r2SCAN gives D019 Mn₃Ga a n(Mn 3d) per atom summed over filled states of 5.6, a mean energy of the filled manganese 3d states measured from the Fermi level of -3.40 eV, a n(Ga 4s) per atom summed over filled states of 1.4, a mean energy of the filled gallium 4s states measured from the Fermi level of -7.21 eV, a n(Ga 4p) per atom summed over filled states of 3.1 and a mean energy of the filled gallium 4p states measured from the Fermi level of -3.37 eV.
HSE06 gives Cs2LiLaAt6 (space group Fm-3m) a theoretical minimum direct band gap of 3.58 eV, a theoretical energy gap including spin-orbit interaction of 2.92 eV and a theoretical minimum direct band gap with spin-orbit coupling of 2.92 eV.
r2SCAN gives Au2 In1 Y1 (space group P6₃/mmc) an average Y Bader charge of 1.82 e, an average Au Bader charge of -1.11 e and an average In Bader charge of 0.39 e.
r²SCAN+rVV10 gives Co3 Ni1 Te8 (space group R3̄m) a C_abs/V of a small sphere in water (400–700 nm) of 18 μm²/μm³ and a C_abs/V of a small sphere in water (700–1350 nm) of 7.0 μm²/μm³.
r2SCAN predicts that Hg2 La3 (space group I4/mmm) has a volume per atom of 31.4 Å3/atom.
r²SCAN+rVV10 predicts that Ca1 Te3 Y2 (space group Immm) has a volume per atom of 29.6 Å3/atom.
r2SCAN gives PbVO2(PO4) (space group P21/c) a theoretical minimum direct band gap of 2.60 eV and a theoretical energy gap including spin-orbit interaction of 2.57 eV.
HSE06 gives quartz-type BPO4 (space group P3121) a theoretical band gap of 9.35 eV.